With LDA (VWN), we obtain for CuPtNb₂ in P4/mmm, no. 123 an electronic density of states near the Fermi level (within about 0.2 eV) of 1.109 states/eV per atom.
Calculations on GeSi2 in C2/m with MACE-MPA-0 (machine-learned potential) yield a wavenumber of the lowest-lying optical phonon at the Brillouin zone centre (negative if imaginary) of 108.9 1/cm.
With PBEsol, we obtain for V₂Ti₃HfN₆ in Pmm2, no. 25 a mass density of 7.455 g/cc, a nearest-neighbor distance averaged over all atoms of 2.077 Å, a unit cell dimension a of 2.989 Å, a unit-cell edge length b of 4.227 Å, a length of lattice vector c of 8.954 Å and an average Hf-site bond length (6 nearest neighbors) of 2.150 Å.
Calculations on CuNi₂ in I4/mmm, no. 139 (+1% biaxial strain in the (001) plane) with PBEsol yield an electronic density of states near the Fermi level (within about 0.2 eV) of 1.412 states/eV per atom, a mean carrier speed at the Fermi energy of 2.246 10⁵ m/s, a near-E_F spin polarization of -70.80 %, a maximum atom-resolved spin moment of 0.464 Bohr magnetons, a strain energy E_s of 1.282 meV per atom and an avg. in-plane stress (+ = tension) of 1.948 GPa.